At the r²SCAN+rVV10 level, CsTlSnS3 (space group P-1, No. 2) shows a DOS-weighted average of E − E_VBM over occupied Sn 5s states of -8.19 eV, a tin 5p occupation number per atom of 2.0, a sulfur 3p occupation number per atom of 4.7 and a DOS-weighted average of E − E_VBM over occupied S 3p states of -1.83 eV.
According to r2SCAN meta-GGA, Ti3Fe4Zn (space group P4/mmm, No. 123) has a calculated E_gap of 0.00 eV.
At the HSE06 hybrid DFT level, Cs3Ni2Cl8 (space group C2, No. 5) shows a calculated E_gap of 0.00 eV.
At the r2SCAN meta-GGA level, CrNiRh2 (space group P4/mmm) shows a chromium 3d occupation number per atom of 4.9, a barycentre of the filled part of the Cr 3d band referenced to the Fermi energy of -2.43 eV, a nickel 3d occupation number per atom of 8.7, a barycentre of the filled part of the Ni 3d band referenced to the Fermi energy of -2.29 eV, a rhodium 4d occupation number per atom of 8.3 and a barycentre of the filled part of the Rh 4d band referenced to the Fermi energy of -3.05 eV.
According to r²SCAN+rVV10, NaSCN·2H2O (space group P-1, No. 2) has a formation energy per atom of -0.82 eV atom⁻¹.
At the r2SCAN meta-GGA level, Sc8MnGa2 (space group Immm, No. 71) shows a N(EF) of 0.56 per eV per atom.
At the r2SCAN meta-GGA level, GeNb2O6 (space group Cc, No. 9) shows a bulk-to-shear modulus ratio of 1.81, a speed of sound (longitudinal) of 6.13 km s⁻¹, a vt of 3.46 km s⁻¹, an average sound velocity of 3.84 km s⁻¹, a TD of 490 K and a glass limit of κ_lat of 1.3 W m⁻¹ K⁻¹.
According to HSE06 hybrid DFT, AmZnPO (space group R-3m, No. 166) has a calculated minimum vertical gap between the valence and conduction bands of 0.52 eV.
At the r²SCAN+rVV10 level, C16H26NiO2S4 (space group P-1) shows a nickel electric field gradient (Vzz) of -16.9 ×10²¹ V/m², an asymmetry parameter of the electric field gradient at Ni of 0.17, a size of the Ni NMR quadrupolar coupling CQ of 66.4 MHz, a highest-frequency Ni NQR line of 33.3 MHz, an oxygen electric field gradient (Vzz) of 14.5 ×10²¹ V/m² and an asymmetry parameter of the electric field gradient at O of 0.28.
At the r2SCAN meta-GGA level, RuRh2Ga4 (space group I4/mmm, No. 139) shows a C11 of 273 GPa, a C12 of 129 GPa, a C13 of 148 GPa, a C33 of 228 GPa, a C44 of 96.9 GPa and a C66 of 88.7 GPa.
According to r²SCAN+U, CoNpF6 (space group C2/m, No. 12) has an absolute local spin moment on Co including SOC of 2.64 μ_B and an absolute local spin moment on Np including SOC of 2.46 μ_B.
According to r²SCAN+U+rVV10, TlPbCrCl6 (space group P312, No. 149) has a size of the Cr NMR quadrupolar coupling CQ of 0.093 MHz, a highest-frequency Cr NQR line of 0.047 MHz, a chlorine electric field gradient (Vzz) of 10.4 ×10²¹ V/m², an asymmetry parameter of the electric field gradient at Cl of 0.82, a size of the Cl NMR quadrupolar coupling CQ of 20.6 MHz and a highest-frequency Cl NQR line of 11.4 MHz.
At the r2SCAN meta-GGA level, CaCe2RhPt2Pb3 (space group Amm2, No. 38) shows an intraband plasma frequency of 2.16 eV, a r.m.s. Fermi speed of 2.36 ×10⁵ m/s, an interconnect figure of merit ρλ of 31.7 ×10⁻¹⁶ Ω m², a plasma frequency along the direction where it is lowest of 1.21 eV, a largest principal value of ωp of 3.01 eV and a ρ × λ (best axis) of 17.1 ×10⁻¹⁶ Ω m².
At the r2SCAN meta-GGA level, BaGaAl (space group C2) shows a formation energy per atom of -0.40 eV atom⁻¹.
At the r²SCAN+rVV10 level, C20H12Cd3N14S6 (space group P-1, No. 2) shows a C11 of 19.1 GPa, a C12 of 12.1 GPa, a C13 of 11.4 GPa, a C22 of 25.9 GPa, a C23 of 17.2 GPa and a C33 of 37.0 GPa.
According to r²SCAN shifted to the HSE06 gap, Tl2SrP2O6 (space group C2/m, No. 12) has a direct absorption onset at α = 1 μm⁻¹ of 4.76 eV, a calculated absorption onset energy minus bandgap of 0.21 eV, a direct absorption onset at α = 10 μm⁻¹ of 5.18 eV, an optical absorption coefficient for vertical transitions at a wavelength of 589 nm of 0.00 per μm and an ideal solar cell efficiency η (thickness L = 0.5 μm, direct absorption) of 0.0 %.